Calculated properties

PBE run on ordered Si0.75Ge0.25O2 (space group P3m1) (remark: doubtful: the cell and its end members may not have kept one structure) finished: energy of mixing ΔE_mix (reference states: SiO2 and GeO2, both in space group P63/mmc) = 11.36 meV atom⁻¹
PBEsol run on ordered Si0.25Ge0.75O2 (space group P3m1) (remark: doubtful: it includes the strain energy of another functional's geometry) finished: energy of mixing ΔE_mix (reference states: SiO2 and GeO2, both in space group P63/mmc) = 9.179 meV atom⁻¹